Formula & Symmetry & Method & Remark & Computed band-gap energy [eV] & experiment \\
\hline
orthorhombic ZrAsP & Pnma, #62 & r2SCAN & - & 0.00 & - \\
rhombohedral LiCa3AlAs2S2 & R3m, #160 & HSE06 & - & 1.13 & - \\
hexagonal Th3Sb2F6 & P-62m, #189 & DD-RSH-CAM with spin-orbit coupling & - & 1.29 & - \\
MnTa3O6 & Immm & r2SCAN & - & 0.00 & - \\
orthorhombic SnO2 & Pbcn, #60 & r2SCAN+rVV10 & - & 2.02 & SnO2 (phase not stated): band gap = 3.6 eV (macroscopic bulk) \\
Tb6IrI10 & P-1 & r2SCAN+rVV10 & 4f levels left out & 0.12 & - \\
triclinic In8Ga3AlAs12 & P1, #1 & HSE06 & - & 0.73 & - \\
GdGaAl22Ge6O48 & P1 & r2SCAN & - & 4.05 & - \\
Sr7Ti6Nb2O24 & R32 & HSE06 & - & 3.37 & - \\
tetragonal Cs4TaV2PN8 & I-42d, #122 & DD-r2SCANH with spin-orbit coupling & - & 2.20 & - \\
hexagonal CsAcS2 & P6_3/mmc, #194 & HSE06 & - & 3.70 & - \\
monoclinic ordered In0.5Al0.5N & Cm, #8 & HSE06 & - & 2.54 & In0.5Al0.5N (alloy, wurtzite, P63mc): optical gap = 2.56 eV (film, sputtered on sapphire, degenerate n-type 10^20-10^21 cm-3, Burstein-Moss shifted) \\
LuVO3 perovskite & - & HSE06 & - & 2.44 & - \\
Li3GeTeSe2 & P21/c & HSE06 & - & 2.00 & - \\
Tl2InTi15O12Te6 & Amm2 & r2SCAN & - & 0.00 & - \\
triclinic AlW2O6 & P-1, #2 & r2SCAN & - & 0.00 & - \\
La3Zn3As3N2 & P21/m & HSE06 & - & 1.02 & - \\
Hg2Te2O7 & C2/c & HSE06 & - & 3.06 & - \\
trigonal Cd2Zn & P-3m1, #164 & r2SCAN+rVV10 & - & 0.00 & - \\
cubic Cs16Ag7In8RhCl48 & Fm-3m, #225 & HSEsol & - & 1.36 & - \\
orthorhombic Li6Zn9N8 & Imm2, #44 & HSE06 & - & 1.40 & - \\
orthorhombic Na2SiS3 & Cmc2_1, #36 & HSE06 & - & 4.19 & - \\
BaMgTaN3 & Cmcm & HSE06 & - & 2.29 & - \\
trigonal InGa6Sb29 & P3m1, #156 & HSE06 & - & 0.00 & - \\